Computed values

RuZn₂Si, slab model of the (10-10) surface, about 10 Å thick (on the ordered crystal's own axes), with Rh for the outermost Ru / r²SCAN / theoretical band gap 0.0 eV
(001)-oriented TaNbGe surface (space group #62), 12.7 Å film / r²SCAN / theoretical band gap 0.0 eV
PbCuF₄ (space group #12) / HSE / theoretical band gap 3.8 eV
CsGaBiH (space group #156) / DFT-LDA / theoretical band gap 0.0 eV
Ni4ZnO5 (space group Immm) / HSEsol (remark: not the ground state) / theoretical band gap 3.1 eV
RbCaCl₃ (rubidium calcium chloride) (space group #140), (100) surface plane, 7.4 Å film / HSE / theoretical band gap 6.2 eV
Fe6MnCo2 (space group R-3) / PBEsol+DMFT / theoretical band gap 0.0 eV
(110)-oriented Ca₂Ti₃O₈ surface (space group #12), 5.2 Å film / HISS / theoretical band gap 5.4 eV
Al₅Ga₃Sb₄As₄ (space group #8) / HISS+SOC / theoretical band gap 0.8 eV
(11-20)-oriented CdHg₃Se₂Te₂ surface (space group #160), 8.9 Å film / HSE / theoretical band gap 1.5 eV
(110)-oriented CrRu₅Al₄ surface (space group #123), 4.2 Å film / GGA-PBEsol / theoretical band gap 0.0 eV
(110)-oriented B2 VRu surface (space group #221), 8.4 Å film / r²SCAN / theoretical band gap 0.0 eV; vs experiment: bulk VRu (CsCl type, Pm-3m): band gap = 0 eV (a metal, no gap)